First-principles data

Crystal; Symmetry; Case; Theory; Remark; Result
GaAlSe3; R3c; (11-20) surface, 12.9 Å film; LDA; doubtful: the cells may differ in a second way, such as a distortion that only some of them made, so their differences needn't come from the stated change; IP 6.25 eV
Hf2ZrS4Se2; Cm; -; PBEsol; -; hole effective mass (harmonic mean over directions) 0.299 mₑ
MgLa3Ce3Sn; P-4m2; -; PBEsol; -; largest on-site spin moment 0.786 Bohr magnetons
(001) SrCa3Rh surface; P-1; thickness t = 21.1 Å; SCAN+rVV10; doubtful: it includes the strain energy of another functional's geometry; specific surface energy 0.55 J m-2
(010) MnPdTe4 surface; C2/m; thickness t = 6.0 Å; r2SCAN; -; theoretical band gap Eg 0.00 eV
(11-20) InB3N4 surface; P3m1; thickness t = 6.9 Å; HSE12s; doubtful: this k-mesh is coarse for a metal; conduction band minimum below the vacuum level 4.20 eV
Zr2Ti2CrN5; R3m; neutral point defect V_Zr (site 1 of 2), supercell of 40 atoms; r2SCAN; -; "mean density of states in a window of roughly ±0.4 eV centred on EF 0.305 states/eV per atom; spin polarization around the Fermi energy -8.05 %; total magnetic moment per cell 9.175 Bohr magnetons; largest on-site spin moment 2.421 Bohr magnetons"
CuZn8; I4/mmm; -; HSE06; doubtful: it includes the strain energy of another functional's geometry; E_form 0.02 eV/atom